Formula & Symmetry & System & Functional & Remark & Result \\
\hline
Ti3P & Pm-3n & - & PBEsol+DMFT & - & largest lasting moment of a d shell in the paramagnet 0.234 μB; largest instantaneous moment of a d shell 1.663 μB; mass enhancement of the quasiparticles 1.226 \\
tetragonal AlMn & P4/mmm, No. 123 & at 10 GPa & PBEsol+SOC & - & net moment 0.89 μB/atom \\
Mg6TaNbN6 & Amm2 & - & PBEsol+DMFT & - & largest lasting moment of a d shell in the paramagnet 0.025 μB; largest instantaneous moment of a d shell 1.527 μB \\
tetragonal BrCl4ISTl2 & I4mm, No. 107 & cell parameters taken from Cs2SCl4IBr & DFT-HSE06 & - & calculated band gap 2.38 eV \\
rhombohedral SeTi3 & R-3c, No. 167 & - & DFT (LDA) & - & lowest optical phonon at the zone centre (negative if imaginary) -46.75 cm⁻¹ \\
tetragonal MnRu & P4/mmm, No. 123 & - & OFR2 & - & density of states within about 0.4 eV of the Fermi level 1.114 states/eV per atom; largest spin moment on one atom 2.100 μB \\
orthorhombic Ag3AuLa2Si4 & C222, No. 21 & at 3 GPa & vdW-DF-cx & - & calculated band gap 0.00 eV \\
orthorhombic Mo2Si4TiV & Pmm2, No. 25 & - & PBEsol+DMFT & - & largest lasting moment of a d shell in the paramagnet 0.271 μB; largest instantaneous moment of a d shell 1.863 μB; mass enhancement of the quasiparticles 1.176 \\
tetragonal Li2SnSrTe4 & I-42m, No. 121 & - & DFT-r2SCAN & - & calculated band gap 0.80 eV \\
monoclinic Cd4Hg2S3Se2Te & Cm, No. 8 & - & DFT-r2SCAN & - & calculated band gap 0.24 eV \\
GaAl2B2N5 & R3m & -0.75% biaxial strain in the (0001) plane & DFT-PBEsol & - & lowest optical phonon at the zone centre (negative if imaginary) 112.7 cm⁻¹ \\
RbLiI2 & Cmcm & - & DFT-HSE06 & - & calculated band gap 4.81 eV \\
CaMo2O5 & P21/m & +3% biaxial strain in the (100) plane & DFT (LDA) & - & density of states within about 0.4 eV of the Fermi level 0.459 states/eV per atom \\
AgCuSc2Se4 & I-4 & at 4 GPa & DFT-PBEsol & without LO-TO splitting & top optical phonon 314 cm-1 \\
tetragonal NbPt3 & I4/mmm, No. 139 & - & PET-OMat-S (machine-learned potential) & - & lowest optical phonon at the zone centre (negative if imaginary) 111.0 cm⁻¹ \\
monoclinic Al3C3Ta5Zr & Cm, No. 8 & - & HSE03 & - & calculated band gap 0.00 eV \\